First-principles data

Task: estimate the r²SCAN+rVV10 result for AgIn32As7P24 in Cmm2.
Answer: magnetic moment per atom 0.0 μ_B/atom

Q: What does r²SCAN give for HfZn2Al in P4/mmm?
A: The magnetic moment per atom is 0.0 μ_B/atom.

Task: estimate the r²SCAN result for Zr7Ta9C16 in P-1.
Answer: magnetic moment per atom 0.0 μ_B/atom

Q: What does r²SCAN+U+rVV10 give for MnCrTeO6 in P21212?
A: The magnetic moment per atom is 0.0 μ_B/atom.

Q: What does r²SCAN+rVV10 give for La7TeI12 in R-3?
A: The magnetic moment per atom is 0.0 μ_B/atom.

Task: estimate the r²SCAN+rVV10 result for Ta2Be in I4/mcm.
Answer: magnetic moment per atom 0.0 μ_B/atom

Task: estimate the r²SCAN result for ZnBeO2 in I-42d.
Answer: magnetic moment per atom 0.0 μ_B/atom

Task: estimate the r²SCAN+rVV10 result for PbGe(BO3)2 in R-3.
Answer: magnetic moment per atom 0.0 μ_B/atom

Q: What does HSE give for Li5SbO5 in C2/m?
A: The magnetic moment per atom is 0.0 μ_B/atom.

Task: estimate the r²SCAN result for Co3GaSn2 in P6/mmm.
Answer: magnetic moment per atom 0.0 μ_B/atom

Q: What does r²SCAN give for Sr3PtP4 in Immm?
A: The magnetic moment per atom is 0.0 μ_B/atom.

Task: estimate the r²SCAN+rVV10 result for Zr6ON2 in P-31m.
Answer: magnetic moment per atom 0.0 μ_B/atom

Q: What does r²SCAN give for Sr3Hg3Sn2 in Cmcm?
A: The magnetic moment per atom is 0.0 μ_B/atom.

Task: estimate the r²SCAN0 result for Ba16PO15 in Im-3m.
Answer: magnetic moment per atom 0.0 μ_B/atom

Q: What does GGA-PBEsol give for ErNiIn in P-62m (remark: 4f moments left out)?
A: The magnetic moment per atom is 0.0 μ_B/atom.

Task: estimate the r²SCAN result for Ba3SnN in P4/mmm (remark: the magnetic order is undecided).
Answer: magnetic moment per atom 0.2 μ_B/atom